Simulation summary

* Cu2HgSiSe2S2 [C2]: DFT (r2SCAN) C44 39.9 GPa, C55 23.5 GPa, C66 38.4 GPa, C15 -11.7 GPa, C25 -0.2 GPa, C35 6.6 GPa